As measured, Al2Cu (I4/mcm) has a formation enthalpy of -9.75 kcal/mol (298 K). According to GGA-PBEsol, fluorite-type Al2Cu (remark: doubtful: it includes the strain energy of another functional's geometry) has a formation enthalpy of -0.18 eV/atom.
According to GGA-PBEsol, Zn on the Al site in rhombohedral Al1 Ga1 Sb2 [R3m] (substituted fraction x = 1/7) has a substitution energy of 0.55 eV.
According to GGA-PBEsol, trigonal Br6 Mg1 Sn2 (10-10) [P-31m] (slab thickness = 12.3 Å) has an electron affinity χ of 3.97 eV.
At the r²SCAN level, the (010) surface of GaAlAsSb [Cm] (4.2 Å film) shows an IP of 5.61 eV.
According to PBE0, hexagonal Ge3 N8 Si3 [P-6] has a calculated largest energy gap near the Fermi level of 5.199 eV and a calculated energy separation between the highest filled and lowest empty states of 5.199 eV.
At the GGA-PBEsol level, hexagonal ZrN (zirconium nitride) [P63/mmc] shows a DOS near EF (about ±0.4 eV) of 0.262 states/eV per atom.
According to GGA-PBE, monoclinic Al2 As10 Ga5 In3 [Pm] has an enthalpy of mixing ΔH_mix from the Cm end members In4AlAs5 and Ga4AlAs5 of 12.42 meV atom⁻¹.
According to GGA-PBEsol, a neutral Si self-interstitial in orthorhombic Ge1 Pt4 Si3 [Pmc21] (32-atom host supercell) has a DOS near EF (about ±0.4 eV) of 0.307 states/eV per atom.
According to optB88-vdW, hexagonal Li1 Si1 Y1 (10-10) [P-62m] (slab thickness = 18.0 Å) has a calculated bandgap energy of 0.00 eV.
At the LDA level, a neutral Ir-site vacancy in orthorhombic Ag2 Au1 Ir1 [Pmm2] (32-atom host supercell) shows a DOS near EF (about ±0.4 eV) of 0.662 states/eV per atom.
At the r²SCAN level, N on the O site (site 6 of 8) in monoclinic Mo1 O8 Ti1 W2 [Cm] (doped with 12.5% nitrogen) shows an a-axis length of 10.21 angstrom, a unit-cell edge length b of 3.880 angstrom, a length of lattice vector c of 7.844 angstrom, an average of the 3 shortest interatomic distances from the doping site of 1.966 angstrom and a per-atom volume change ΔV/V0 of 5.083 %.
According to GFN1-xTB (tight binding), Al on the Si site (site 5 of 7) in monoclinic Ge1 Si7 [Cm] (doped with 3.57% aluminum) has a calculated energy separation between the highest filled and lowest empty states of 0.000 eV.
As measured, bulk Pt (Fm-3m) has a band gap of 0 eV (a metal, no gap). At the RPBE+SOC level, fcc platinum (110) (slab thickness = 4.2 Å) shows a calculated bandgap energy of 0.00 eV.
According to r²SCAN, vanadium on the W site in cubic W2 Zr1 [Fd-3m] (substituted fraction x = 1/16) has an a-axis length of 7.618 angstrom, an average of the 6 shortest interatomic distances from the doping site of 2.669 angstrom and a per-atom volume change ΔV/V0 of -0.690 %.
According to r²SCAN, a neutral O-site vacancy in a sheet of Bi2 O1 S2 (20-atom host supercell) has an electron affinity χ of 4.09 eV.
At the GGA-PBEsol level, cubic Pt1 Se1 Sn1 [P213] shows a calculated largest energy gap near the Fermi level of 0.392 eV and a calculated energy separation between the highest filled and lowest empty states of 0.392 eV.